r²SCAN+U predicts that Mo2Si4O7(PO4)4 [P-1] has a density of 2.89 g/cm³ and an energy above competing phases of 7 meV/atom.
r2SCAN meta-GGA predicts that YAs₅O₁₄ [Pnma] has a bulk modulus of 46 GPa.
r2SCAN meta-GGA predicts that SrPd₄Si₂ (130) [Cmmm] has a surface energy of 1.14 J/m2.
r2SCAN meta-GGA gives Hf₄N₃ [R3̄m] a density of 13.58 g/cm³, an energy above competing phases of 6 meV/atom, a cohesive energy of 7.44 eV/atom and a states at Fermi level of 0.30 per eV per atom.
r²SCAN, from the optical spectrum gives ZrNbC₂ [R3̄m] a plasma energy of the free electrons of 5.69 eV.
r²SCAN+U gives Ba₂CuScO₄ [P4/mmm] a formation energy of -2.87 eV/atom.
r2SCAN meta-GGA gives ScHf3Co8 [R3m] a shear modulus of 82 GPa and a Young's modulus of 211 GPa.
r2SCAN meta-GGA predicts that KScTe4 [P4/nbm] has a density of 5.07 g/cm³, an energy above competing phases of 34 meV/atom and a cohesive energy of 3.28 eV/atom.
r²SCAN's bands fitted to HSE06's (with spin-orbit coupling) predicts that ordered CdTe₀.₅Se₀.₅ [R3m] has a band gap of the bands used, in HSE06 with spin-orbit coupling of 0.83 eV.
DFT (PBEsol) gives Sc₁₀Tl₄O₃ [I4/mmm] a phonon-limited resistivity at 300 K along the best direction of 52.94 μΩ cm, a ratio of the highest to the lowest resistivity by direction of 2.10, a phonon-limited resistivity at 77 K by Ziman's formula of 7.51 μΩ cm, a rise of the phonon-limited resistivity with temperature at 300 K of 0.389 % per K, a Drude lifetime of the electrons at 300 K of 14.8 fs and a plasma energy in PBEsol of 2.27 eV.
r²SCAN+rVV10 gives Ta₃Te₂ [I4/mmm] a formation energy of -0.29 eV/atom.
r2SCAN meta-GGA predicts that Sr₂Ti₃O₈ [Pmmn] has a volume of 11.9 Å³/atom.
DFT (PBEsol) gives chalcopyrite MgSiAs₂ (temperature: 300) a lattice thermal conductivity in its best direction at 300 K by the Boltzmann equation in PBEsol of 11.76 W/(m K), a mean lattice thermal conductivity with one isotope of each element at 300 K by the Boltzmann equation in PBEsol of 11.57 W/(m K), a share of the heat-carrying phonons' scattering that is by four-phonon collisions at 300 K by the Boltzmann equation in PBEsol of 12.5 %, a free path beyond which half of the heat is carried at 300 K by the Boltzmann equation in PBEsol of 132.9 nm, a lattice thermal conductivity along a at 300 K by the Boltzmann equation in PBEsol of 11.76 W/(m K) and a lattice thermal conductivity along b at 300 K by the Boltzmann equation in PBEsol of 11.76 W/(m K).
r²SCAN+rVV10 predicts that LiSr3Sn [Cmcm] has a width of the hyperbolic range of photon energy of 0.00 eV, a chroma C* of 4, a lightness L* of 73, a redness a* of 2, a yellowness b* of 3 and a least plasma energy over polarisations of 1.93 eV.
time-dependent r²SCAN predicts that NiMnFeS₄ [Imma] has a main peak of electron energy loss by TDDFT of 21.8 eV.
r2SCAN meta-GGA predicts that La₂O₂Te [I4/mmm] has a lattice thermal conductivity along a at 300 K by the Boltzmann equation in r2SCAN of 9.64 W/(m K), a lattice thermal conductivity along b at 300 K by the Boltzmann equation in r2SCAN of 9.64 W/(m K), a lattice thermal conductivity along c at 300 K by the Boltzmann equation in r2SCAN of 3.93 W/(m K), a free path beyond which half of the heat is carried at 300 K by the Boltzmann equation in r2SCAN of 25.6 nm, a mean lattice thermal conductivity with one isotope of each element at 300 K by the Boltzmann equation in r2SCAN of 7.87 W/(m K) and a share of the heat-carrying phonons' scattering that is by four-phonon collisions at 300 K by the Boltzmann equation in r2SCAN of 13.1 %.
r2SCAN meta-GGA gives ordered Hf₀.₅Zr₀.₅O₂ (111̄) [P2₁/c] a surface energy of 1.29 J/m2.
HSE06 hybrid DFT predicts that orthorhombic BaCl₂ [Pnma] has a highest vibration at Γ, without the longitudinal shift, in HSE06 of 199 cm⁻¹, a scattering efficiency of the strongest Raman line above 50 cm⁻¹ in HSE06 of 24.0 10⁻⁹ per cm and steradian, a scattering efficiency of all the Raman lines above 50 cm⁻¹, longitudinal ones aside, in HSE06 of 145.4 10⁻⁹ per cm and steradian and a share of the strongest Raman line in the spectrum's area, in HSE06 of 16 %.
Boltzmann transport at a constant relaxation time (r²SCAN's bands fitted to HSE06's, with spin-orbit coupling) predicts that SrCu₂GeSe₄ [Ama2] (temperature: 600, bands: hse06, doping: 19) has a Seebeck coefficient with 10¹⁹ holes per cm³ at 600 K from the bands alone of 457 μV/K, a conductivity mass with 10¹⁹ holes per cm³ at 600 K of 1.05 mₑ, a complexity factor with 10¹⁹ holes per cm³ at 600 K of 2.2, a peak power factor with holes at 600 K for 10 fs of 25.8 μW/(cm K²), a peak power factor with holes at 600 K for 10 fs along the best axis of 44.6 μW/(cm K²) and a ratio of the best axis's peak power factor with holes at 600 K to the worst axis's at that doping of 5.7.
PBEsol, Reuss's bound at 300 K predicts that ScCo2B2 [I4/mmm] has a Reuss bulk modulus at 300 K by PBEsol of 194.0 GPa.
phonons alone in r²SCAN, at 300 K predicts that Sc₃Mg₂Zr [P4/mmm] has a mean free path of electrons at 300 K in r2SCAN, with any correction for spin-orbit coupling of 5.0 nm and a phonon-limited resistivity at 300 K in r2SCAN, with any correction for spin-orbit coupling of 44.20 μΩ cm.
derived from displacements and Berry phases for the dielectric response (r²SCAN+U) predicts that Fe3O4 [Cmcm] has a mean frequency of the polar vibrations of 61 cm⁻¹.
r2SCAN meta-GGA predicts that Mg2HgS3 [Fdd2] has a volume of 23.6 Å³/atom.
r2SCAN meta-GGA gives Ga₃O₃(AsO₄) [R3m] a density of 5.18 g/cm³, an energy above competing phases of 16 meV/atom and a cohesive energy of 4.68 eV/atom.